DFT results

compound  symmetry  system  method  remark  result
Fe5B2As  I4/mcm  -  r2SCAN  the magnetic order is undecided  magnetic moment per atom 0.00 μB/atom
CuGa4Rh2  R-3m  (01-12) face  r2SCAN  -  γ_surf 1.13 J/m^2
HfZrN  P3m1  (10-11) surface  r2SCAN  -  DFT-r2SCAN adsorption energy of atomic hydrogen -1.49 eV
Cs2UO4  Pbam  -  r2SCAN+rVV10  -  theoretical bandgap 2.37 eV